We ran rev-vdW-DF2 on Ti3TaNb2W3Al3 in Cmm2, no. 35 (remark: doubtful: it includes the strain energy of another functional's geometry) and found that its ΔHf is -0.21 eV/atom.